Crystal & Symmetry & Case & Method & Density of states within about 0.4 eV of the Fermi level [states/eV per atom] \\
\hline
Cd₅HgO₆ & C2/m & Au-for-Cd substitution (site 2 of 3), 1 in every 15 substituted & vdW-DF-C09 & 0.084 \\